DFT results

We ran r2SCAN on Mg at the [1-100](11-22) STGB in hcp Ru (tilt axis [1-100], boundary plane (11-22)) (most favorable segregation site, 1 solute per 0.95 nm²) and found that its shortest Mg-Ru distance from the solute is 2.66 Å, its Bader charge of the Mg solute is 1.59 e and its Voronoi volume of the Mg solute is 14.9 Å³.